Calculated properties

At the HSE06 on r2SCAN+rVV10 geometries level, bilayer HfS$_{2}$ (antiparallel, AbC AcB stacking) (at -2% biaxial strain, sites lettered from the bottom, anions in capitals) (remark: not checked against measurements) shows an interlayer electrostatic potential difference (top minus bottom, averaged over each layer's atoms) of 31.2 mV. According to rev-vdW-DF2 with spin-orbit coupling, bilayer ZrSe$_{2}$ (antiparallel, AbC AcB stacking) (under a vertical pressure of 8 GPa, sites lettered from the bottom, anions in capitals) (remark: not checked against measurements) has an interlayer electrostatic potential difference (top minus bottom, averaged over each layer's atoms) of 58.7 mV. At the rev-vdW-DF2 with spin-orbit coupling level, bilayer PtSe$_{2}$ (antiparallel, AbC AcB stacking) (at -2% biaxial strain, sites lettered from the bottom, anions in capitals) (remark: not checked against measurements) shows an interlayer electrostatic potential difference (top minus bottom, averaged over each layer's atoms) of 72.6 mV. According to rev-vdW-DF2 with spin-orbit coupling, the AcBbA BcCaB structure of bilayer α-In$_{2}$Se$_{3}$ with octahedral sides out and tetrahedral sides in (at +1% biaxial strain, sites lettered from the bottom, anions in capitals) (remark: not checked against measurements; a layer's own planes slip at some shifts, so it may keep its form only by symmetry) has an interlayer electrostatic potential difference (top minus bottom, averaged over each layer's atoms) of -6.6 mV.